{"formula": "Li4Mn2Sb3", "sg": "Imm2, orthorhombic", "xc": "r2SCAN", "ΔE_f [eV per atom]": -0.51}
{"formula": "Si2P3H5", "sg": "R3, rhombohedral", "xc": "r2SCAN", "ΔE_f [eV per atom]": -0.04}
{"formula": "LuZrF6", "sg": "Fm-3m, cubic", "xc": "r2SCAN", "ΔE_f [eV per atom]": -3.93}
{"formula": "Rh6IrB3", "sg": "Cmc21, orthorhombic", "xc": "r2SCAN", "ΔE_f [eV per atom]": -0.24}